DFT results

PBEsol predicts that Ba1 Ca1 Te2 (P4/mmm) has a highest zone-center phonon frequency of the computed cell of 136.0 cm-1.

HSE06 predicts that BaNi2Cu3 (P6/mmm) has an E_form of 0.07 eV atom⁻¹.